{"compound": "α-cristobalite SiO₂(101) surface with 4.9 single silanol groups/nm²", "system": "reaction O-H* + AlH3(NMe3) → O-AlH2(NMe3)* + H2 (first ligand exchange), slab area 1.63 nm² per cell", "method": "rev-vdW-DF2//r2SCAN+rVV10", "remark": "not checked against measurements", "adsorption energy E_ads of the reactant (negative = exothermic) [eV]": -0.74, "overall reaction energy ΔE (isolated reactants → isolated products) [eV]": -1.93, "energy of reaction ΔEr at the most favourable site studied (reactants and products both separated) [eV]": -2.07, "energy of reaction with all products still adsorbed, relative to the isolated reactants [eV]": -1.99, "energy of desorption of the volatile reaction product [eV]": 0.06}